Calculated properties

crystal; symmetry; case; method; remark; result
fluorinated monoclinic HfO₂(1̄11) surface at a F coverage of 18.3 nm⁻²; -; "reaction Hf(NH3)2* + 4 F* → Hf vacancy + HfF4(NH3)2(g) at a top Hf atom (originally bonded to 6 F; already out on the surface, 6.3 Å from its lattice site), in a rebuilt form of the surface, 1.31 nm² cell"; r2SCAN+rVV10; "not checked against measurements; the surface has many rebuilt forms, and lower ones may exist; the surface is metastable, as it has a lower form"; desorption energy of the etching product 3.74 eV
aqueous cleavage of the B-O bond of BF₂-OSi(OH)₃ (a cluster model of borosilicate glass) by HF with H₃PO₄; -; 3 further explicit waters, etchant at 1 mol/L, its parts already together, associative path; ωB97M-V/C-PCM//B3LYP-D4; "this method missed its lab check; the change with temperature is unreliable; rough, as its top isn't a saddle"; "log10 of the Eyring rate constant per bond (s⁻¹) at 80 °C and 1 M preassociated etchant 0.8; log10 of the Eyring rate constant per bond (s⁻¹) at 160 °C and 1 M preassociated etchant 3.5"
zircon-type HfSiO₄; -; pair made of a P atom occupying a Si lattice site and a N atom occupying an O lattice site (P_Si–N_O), charge -2, atom: P with 1 N at 1.56 Å, 2 O at 1.63 Å and 1 Si at 2.29 Å, part of the defect; PBEsol ΔSCF on r2SCAN geometries; such values missed their lab check, which had only other elements; ΔEB(P 2p) relative to P_Si (q = +1) -3.93 eV
the gas-phase ligand exchange MoO2Cl2 + SiF4 → MoO2ClF + SiClF3; -; -; transition-state theory with Eckart tunneling on PBE0-D3(BJ)//ωB97X-D3(BJ); not checked against measurements; "log₁₀[k∞(100 °C)/(cm³ molec⁻¹ s⁻¹)] -29.5; log₁₀[k∞(200 °C)/(cm³ molec⁻¹ s⁻¹)] -26.4; log₁₀[k∞(300 °C)/(cm³ molec⁻¹ s⁻¹)] -24.3; log₁₀[k∞(400 °C)/(cm³ molec⁻¹ s⁻¹)] -22.8"
gaseous NbPhF4⁺; -; doublet, cation of: tetrafluoro(phenyl)niobium; ωB97X-D3(BJ); -; ∠(F–Nb–F)_max 162 deg
antipolar o-Hf₀.₅Zr₀.₅O₂ (Pbca) with uncompensated V_O on 3.12% of O sites; -; clamped to the polar phase's (001) plane at -2% biaxial strain, in its own lowest orientation, one quasi-random Hf16Zr16O62 cell; r²SCAN; not checked against measurements; "pseudocubic short-axis length 4.951 Å; intermediate pseudocubic lattice constant 5.156 Å; largest of the three pseudocubic cell lengths 5.250 Å"
cubic Y₂O₃; -; pair made of a Zr atom occupying an Y lattice site and a Ca atom occupying an Y lattice site (Zr_Y–Ca_Y), charge +1, spin 1/2, on the Y site with 6 O at a mean 2.28 Å and the Y site with 6 O at a mean 2.28 Å, about C1 symmetry, nucleus: O with 4 Y at 2.25 to 2.34 Å, 2.85 Å from the atom with the most spin; DD-PBE0 on HSE06 geometries; -; "¹⁷O isotropic hyperfine coupling constant -6.86 MHz; anisotropic ¹⁷O hyperfine coupling constant b (A∥ = a + 2b) -9.39 MHz; e²qQ/h for ¹⁷O 0.85 MHz; ∫(ρ↑ − ρ↓) dV over the atom's Voronoi cell 0.053 electrons"
BAs; F-43m; Ge on As's site at the B core of the 30° Shockley partial, Burgers vector 1/6⟨112⟩, line along ⟨110⟩, glide plane (111), core structure: glide set, with its core atoms paired along the line, one defect per 13.5 Å of line; HSE06 on r2SCAN geometries; "the same calculation in r2SCAN missed its lab check in Si; only the best place tried, as it's hardly bound or is repelled; includes the potential of a charged line, which depends on the cell"; binding energy to the dislocation in charge state -1 (positive = attractive) -0.04 eV
bare monoclinic HfO2(-111); -; recoil ejection of Hf from the surface, kick 25° from the outward normal at a random open azimuth to the Hf atom, which has 6 Hf-O bonds to the surface and lies 0.91 Å below the highest atom, 1.31 nm² cell at 0 K; HSE06 on r2SCAN geometries; not checked against measurements; energy to remove a neutral Hf atom to infinity without relaxation 24.69 eV
V- and N-doped o-ZrO₂ (Pca2₁), V on 6.25% of cation sites and N on 3.12% of anion sites; -; stress-free, one quasi-random Zr30V2O62N2 cell; HSE06; not checked against measurements; "lattice constant a 5.293 Å; lattice constant b 5.039 Å; cell parameter c 5.075 Å"
amorphous oxide of In and Zn in the atomic ratio 1:1; -; "Zn atom (bonded to 3 O; to 4 O without the defect; 1.67 Å from the defect) at an O vacancy (charge 0; the missing O was bonded to 1 In and 2 Zn; nearest metals Zn at 1.4 Å, Zn at 1.7 Å, In at 1.9 Å, Zn at 3.4 Å and Zn at 3.5 Å)"; LAK on r2SCAN geometries; "such values missed their lab check; a learned potential made the glass"; ⁶⁷Zn quadrupole coupling C_Q (eQV_zz/h) -7.0 MHz
NiSi deposited by thermal ALD on Ni/Si-terminated NiSi(010) (axes b < a < c), NiCl₂ then SiH₃N(CH₃)₂; -; doses: 10 Pa for 2 s then 100 Pa for 10 s, with 5 s purges; a mean-field microkinetic model on optB88-vdW//rev-vdW-DF2 (worse than guessing on published processes); "this model missed its lab check; growth may be false or begin too cold, as the functionals may put it too far downhill; growth from the precursor alone may be false; some by-products' volatility is assumed; saturation is unsure, as dense layers rebuild the surface; a dose's limit may be the assumed depth at some temperatures; near this end, the deposit may be partly another silicide or the metal"; "ALD window start temperature (temperature scan 50 to 400 °C) 50 °C; high-temperature end of the ALD window for a scan from 50 to 400 °C 50 °C"